diamond-cubic Ge (Fd-3m), Sr on Ge's site, with the pure elements as reservoirs | r2SCAN with HSE06 band edges (remark: an unsure finite-size correction; not converged with the cell's size; not checked against measurements) | formation energy with Fermi level in mid gap 2.03 eV | most stable charge with Fermi level in mid gap -1 e
CuAu-ordered AlAs2Ga (P-4m2), ruthenium-for-aluminum substitution, an ordered alloy, with the pure elements as reservoirs | rev-vdW-DF2 with HSE06 band edges (remark: not checked against measurements) | formation energy with Fermi level in mid gap 2.73 eV | most stable charge with Fermi level in mid gap 1 e
HfSiO4 (I41/amd), As on Si's site, with the pure elements as reservoirs | r2SCAN with HSE06 band edges (remark: not checked against measurements) | formation energy with Fermi level in mid gap 6.20 eV | most stable charge with Fermi level in mid gap 1 e
2H-MoSe2, magnesium-for-molybdenum substitution, with the pure elements as reservoirs | r2SCAN+rVV10 with HSE06 band edges (remark: not checked against measurements) | formation energy with Fermi level in mid gap 2.44 eV | most stable charge with Fermi level in mid gap -1 e